DFT results

Sc-Pt-Ga compound ScPt₃Ga₃ [R3̄] by MACE-MPA-0 (machine-learned potential) (remark: without LO-TO splitting) => highest zone-center phonon frequency 217 cm-1
cobalt aluminum silicide Co₄Al₅Si [C2/m] by GGA-PBEsol (remark: without LO-TO splitting) => highest zone-center phonon frequency 427 cm-1
calcium copper arsenide CaCuAs [I4₁md] by MACE-MPA-0 (machine-learned potential) (remark: without LO-TO splitting) => highest zone-center phonon frequency 218 cm-1
GaB₃N₃P [P3m1] by GGA-PBEsol (remark: without LO-TO splitting) => highest zone-center phonon frequency 1091 cm-1